Within HISS, an O dangling bond (backed by two Hf) near the interface of amorphous HfO2 on monolayer WS2 (1.2 Å into the amorphous HfO2 from interface 1) (remark: one site in one model; shallow levels aren't counted) is found to have a stable charge with the Fermi level at the VBM of monolayer WS2 of 0.00 e and a stable charge with the Fermi level at the CBM of monolayer WS2 of -1 e.